Simulation summary

NbReS3Se in P3m1 by HSE06+D3(BJ) -> magnetic moment 0.0 μB/atom
chromium aluminum gallium sulfide (Cr₂AlGaS₆) in Cm by HSE06 -> magnetic moment 0.6 μB/atom